Ag$_5$GeO$_4$ (P2$_1$/c) by r2SCAN -> formation energy from the elements -0.65 eV per atom
KAuH (C2/m) by r2SCAN -> formation energy from the elements -0.29 eV per atom